formula & space group & method & frequency of the lowest Γ-point optical mode (negative values denote imaginary frequencies) [1/cm] \\
\hline
ordered PdNiGe$_{0.5}$Si$_{0.5}$ & No. 99 & PET-OMat-S (machine-learned potential) & 108.0 \\